DFT results

Q: What does r2SCAN ΔSCF give for Sn on In's site in InGaZnO4 (P2/m) (Ga and Zn ordered in rows, charge +1, on the In site with 6 O at 2.17 to 2.23 Å, atom: O with 1 Zn at 2.02 Å, 1 Sn at 2.08 Å and 2 In at 2.20 to 2.21 Å, 2.1 Å from the defect) (remark: such values missed their lab check)?
A: The core-level O 1s binding-energy shift (relative to the same site in the perfect crystal) is 0.69 eV, the core-level O 1s binding-energy shift (relative to the mean over O's sites in the perfect crystal) is 0.46 eV, the initial-state part of the O 1s shift (relative to the same site in the perfect crystal) is 0.69 eV and the final-state (screening) part of the O 1s shift (relative to the same site in the perfect crystal) is 0.00 eV.